Calculated properties

Formula & Method & Remark & Result \\
\hline
amorphous Zn$_{0.65}$In$_{0.25}$Ga$_{0.1}$O$_{1.175}$ & r2SCAN+rVV10 & a learned potential made the glass; this method failed its lab check; its conductivities tend to be low & κ$_{AF}$ at 100 K 0.462 W m-1 K-1; κ$_{AF}$ at 150 K 0.591 W m-1 K-1; κ$_{AF}$ at 200 K 0.676 W m-1 K-1; κ$_{AF}$ at 250 K 0.734 W m-1 K-1; κ$_{AF}$ at 400 K 0.819 W m-1 K-1; κ$_{AF}$ at 500 K 0.844 W m-1 K-1 \\
amorphous Si88Al12 oxynitride with 66% N & r2SCAN+rVV10 & a learned potential made the glass; this method failed its lab check; its conductivities tend to be low & κ$_{AF}$ at 100 K 0.490 W m-1 K-1; κ$_{AF}$ at 150 K 0.785 W m-1 K-1; κ$_{AF}$ at 200 K 1.01 W m-1 K-1; κ$_{AF}$ at 250 K 1.18 W m-1 K-1; κ$_{AF}$ at 400 K 1.49 W m-1 K-1; κ$_{AF}$ at 500 K 1.59 W m-1 K-1 \\
amorphous Si87Mg13 oxynitride with 43% N & r2SCAN+rVV10 & a learned potential made the glass; this method failed its lab check; its conductivities tend to be low & κ$_{AF}$ at 100 K 0.460 W m-1 K-1; κ$_{AF}$ at 150 K 0.705 W m-1 K-1; κ$_{AF}$ at 200 K 0.886 W m-1 K-1; κ$_{AF}$ at 250 K 1.02 W m-1 K-1; κ$_{AF}$ at 400 K 1.26 W m-1 K-1; κ$_{AF}$ at 500 K 1.34 W m-1 K-1 \\
amorphous Hf61Nb34Si5 oxide & r2SCAN+rVV10 & a learned potential made the glass; this method failed its lab check; its conductivities tend to be low & κ$_{AF}$ at 600 K 0.899 W m-1 K-1 \\